DFT results

r²SCAN+rVV10//rev-vdW-DF2 run on NH2CH2CH2NH2 adsorbed on Al/Ni-terminated NiAl(110) (remark: the same calculation in rev-vdW-DF2 missed its lab check) finished: energy of adsorption (negative = exothermic) = -1.71 eV, formation energy referenced to gas-phase NH3, CH4 and H2 = 0.99 eV
RPBE//rev-vdW-DF2 run on the reaction SiH2Br* → SiH2* + Br* on Si-terminated C49-TiSi2(021) (axes a < c < b) (remark: not checked against measurements) finished: energy of reaction with all species adsorbed separately = -0.19 eV
r²SCAN+rVV10 run on an adatom of Au on free-standing monolayer 2H-WTe2 (remark: such values missed their lab check) finished: trap level E_t − E_v (+1/0) = 0.00 eV, trap depth E_c − E_t (+1/0) = 1.18 eV, position of the +1/0 defect transition level relative to E_vac = -4.88 eV, trap level E_t − E_v (0/-1) = 0.99 eV, trap depth E_c − E_t (0/-1) = 0.18 eV, position of the 0/-1 defect transition level relative to E_vac = -3.88 eV
a mean-field microkinetic model on rev-vdW-DF2 (worse than guessing on published processes) run on thermal ALD growth of Mo on the Mo(110) surface by alternating Mo(η6-C6H5Et)2 and H2O2 pulses, doses: 10 Pa for 2 s then 100 Pa for 10 s, with 5 s purges, PhEt: ethylbenzene (remark: this model missed its lab check; the model has no sink for the precursor's carbon, so any that stays limits growth; no sign that the precursor is stable; saturation is unsure, as dense layers rebuild the surface; rests on which adsorbates are assumed to crowd each other; the precursor may go on decomposing, so the real window may end far lower; the film may be impure) finished: ALD process window, max. temperature (50–400 °C scanned) = 400 °C
r²SCAN on r²SCAN+rVV10 geometries run on hydroxylated α-cristobalite SiO2(101) (single silanols, 4.9 OH/nm²), Al atom (bonded to 3 H and N, and to O of the surface) of intact adsorbed AlH3(NEtMe2), at a coverage of 0.61/nm² finished: ground-state QTAIM charge of Al = 2.26 e, q_Bader(Al) with the core hole (hole charge included) = 2.26 e, Bader electrons gained by the adsorbate upon core-hole creation (overestimates the charge transfer) = 0.15
HSE06 + transition-state theory with r²SCAN prefactors run on H_i in a-InGaZnO4, sample average (remark: a learned potential made the glass; the activation energy is too high, to judge by measurements) finished: log10 D (cm²/s) at 100 °C, q = +1 = -19.0, log10 D (cm²/s) at 200 °C, q = +1 = -15.2, log10 D (cm²/s) at 300 °C, q = +1 = -12.8, log10 D (cm²/s) at 400 °C, q = +1 = -11.1
rev-vdW-DF2//r²SCAN+rVV10 run on NH2/NH-terminated amorphous Si3N4 (4.3 NH2/nm², 4.3 NH/nm²), B2H6 adsorbed, lateral cell area: 1.16 nm² (remark: not checked against measurements; one patch of a glass that a learned potential made; the slab has a lower form) finished: molecular adsorption energy, E(surface + molecule) − E(surface) − E(molecule) = -0.37 eV
a mean-field microkinetic model on optB88-vdW//rev-vdW-DF2 (worse than guessing on published processes) run on thermal ALD of Rh on Rh(111) from Rh(EtCp)(cod), then O2, doses: 10 Pa for 2 s then 100 Pa for 10 s, with 5 s purges, cod: 1,5-cyclooctadiene (remark: this model missed its lab check; depends on steps whose barriers are unknown; the model has no sink for the precursor's carbon, so any that stays limits growth; no growth of Rh, with solid RhO2 favoured; that may be false, as this functional puts deposition too far uphill) finished: net growth per cycle of rhodium at a deposition temperature of 200 °C = 0.00 atoms/nm²
HSE run on Pca2₁ Hf0.25Zr0.75O2 with 6.25% Ba on cation sites, compensated by vacancies on 3.12% of O sites, stress-free, Zr23Hf7Ba2O62 SQS supercell, one configuration (remark: not checked against measurements) finished: bulk modulus (Voigt–Reuss–Hill average) = 174 GPa, shear modulus (Voigt–Reuss–Hill average) = 91 GPa
HSE run on missing O atom near the interface of amorphous Al2O3 with amorphous SiO2, at a depth of 4.5 Å in amorphous SiO2 from interface 2, 2-fold coordinated by Si (remark: one site in one model; a metastable level; this method missed its lab check; includes rebonding) finished: mass-weighted atomic displacement on charge capture or emission, ΔQ (+1/0) = 12.8 amu^½ Å
DD-PBE0 on HSE06 geometries run on GaAs, Ga_As, charge -1, spin 1/2, about C3v symmetry, nucleus: Ga with 4 Ga at 2.38 to 2.55 Å, part of the defect and with the most spin (remark: the isotropic part lacks core polarization) finished: ⁶⁹Ga isotropic hyperfine coupling = -41.0 MHz, Ga-69 dipolar hyperfine constant A_dip (A∥ = A_iso + 2A_dip) = 61.6 MHz
r²SCAN-D4//ωB97X-D3(BJ) run on gaseous Ni(O)H, name: hydridooxonickel (remark: a ground state's spin is unsure) finished: E_el(doublet) − E_el(quartet) = -0.20 eV
ωB97M-V//ωB97X-D3(BJ) run on gaseous InMe2(CF3), name: dimethyl(trifluoromethyl)indium (remark: not checked against measurements) finished: vertical IE = 9.83 eV, adiabatic ionisation energy = 8.53 eV, vertical electron affinity (VEA) = 0.07 eV, EA_adiab = 0.93 eV, vertical detachment energy (VDE) of the anion = 1.80 eV
rev-vdW-DF2 run on the reaction CH3C(C)C(CH2)O* + O* → CH3C(C)C(CH)O* + OH* on Ru(0001) (remark: not checked against measurements) finished: energy of reaction with all species adsorbed separately = 0.77 eV
HSE run on m-ZrO2, Si_Zr, ground-state configuration in each charge state (remark: the supercell may bias an open shell's anisotropy; not checked against measurements) finished: CTL (0/-1) referenced to the valence band edge, cell volume changed hydrostatically by -1.5% = 4.814 eV, CTL (0/-1) referenced to the valence band edge, cell volume changed hydrostatically by +1.5% = 4.764 eV, thermodynamic transition level ε(0/-1) relative to the valence band maximum under -2% biaxial strain in the (001) plane = 5.225 eV, thermodynamic transition level ε(0/-1) relative to the valence band maximum under +2% biaxial strain in the (001) plane = 4.526 eV, ε(0/-1) − E_VBM under [100] uniaxial stress at -1% strain = 4.870 eV, ε(0/-1) − E_VBM under [100] uniaxial stress at +1% strain = 4.686 eV
r²SCAN run on GaN:Be,O (layered hexagonal, planarity enforced, Be = 8.33% of cations, O = 8.33% of anions), stress-free, Ga44Be4N44O4 SQS supercell, one configuration (remark: not checked against measurements) finished: lattice parameter a = 3.255 Å, lattice constant c = 4.799 Å